Computed values

Measurements on Al4CO4 (orthorhombic) find a refractive index of 1.985 (at 589 nm, least principal value). Calculations on Al4CO4 in Cmc21 with HSE06+BSE yield a n at 589 nm including e–h interaction of 1.905. Calculations on cubic RhSi2 in Fm-3m with LDA (VWN) yield a calculated band gap of 0.00 eV. With SG4, we obtain for V5Ir in Cmmm a calculated band gap of 0.00 eV. Calculations on Mg2TaN3 in Cmc21 with r²SCAN yield a volume of 13.2 Å³ per atom. With HSE06+D3(BJ), we obtain for rhombohedral Nb3SeS5 in R3 a calculated band gap of 0.00 eV. Calculations on monoclinic InGaP2O8 in C2 with LDA yield a lowest zone-center optical phonon frequency (negative if imaginary) of 63.62 cm^-1. With PBEsol, we obtain for rhombohedral Mg4GeSn in R-3m (remark: without LO-TO splitting) a highest Γ-point phonon frequency of 252 cm^-1. Calculations on rhombohedral Sn2SeS3 in R-3m with rVV10 yield a heat of formation of -0.44 eV/atom.